LAK on r²SCAN geometries predicts that an In atom (bonded to 6 O; 3.28 Å from the defect) at an O vacancy holding two H (charge +2; as one H on metal and a hydroxyl; the missing O was bonded to 4 In; nearest metals In at 2.1 Å, In at 2.1 Å, In at 2.4 Å, In at 2.6 Å and In at 3.5 Å) in In2O3 in the amorphous phase (remark: such values missed their lab check, which had only other elements; a learned potential made the glass) has a ¹¹⁵In NMR quadrupolar coupling parameter C_Q of -136 MHz.
LAK on r²SCAN geometries gives an In atom (bonded to 6 O at 2.12 to 2.34 Å) in amorphous InZnO_x (In/Zn = 2/1) (defect-free, quenched sample 7) (remark: such values missed their lab check, which had only other elements; a learned potential made the glass) a ¹¹⁵In NMR quadrupolar coupling parameter C_Q of 174 MHz.